First-principles data

compound	symmetry	system	functional	computed widest gap near the Fermi level [eV]	computed gap between filled and empty levels [eV]
Cd$_5$HgS$_4$Te$_2$	P1, no. 1	S-site Cl (site 3 of 4), on 1 of 16 sublattice sites	HSE06	0.771	0.000